{"formula": "strontium gallium selenide (SrGa₄Se₇)", "sg": "No. 31", "xc": "r2SCAN+rVV10", "electron density of states mass [m_e]": 0.64, "effective density of conduction states at 300 K [per cm³]": 1.3e+19, "distance to the next conduction band [eV]": 0.02, "hole mass [m_e]": 1.2, "hole density of states mass [m_e]": 2.4, "effective density of valence states at 300 K [per cm³]": 9.2e+19}